The (001) facet of monoclinic Co26 Cu2 Fe14 Ga16 Ge1 Ni4 Ti1 in Pm was studied in DFT-r2SCAN (remark: on the TiNi2Cu2Ga2Ge side of (001), with the saddle 0.23 eV below the gas), where its r2SCAN activation energy for NH3 dissociation from the gas phase equals 0.00 eV.